Calculated properties

r²SCAN predicts that NaGeAs (P63mc) (on the lattice of NaGeP) has a theoretical smallest direct gap of 1.763 eV.
HSE06 predicts that W4SeTe7 (Cm) (-0.8% uniaxial strain along [001]) has a theoretical smallest direct gap of 1.302 eV.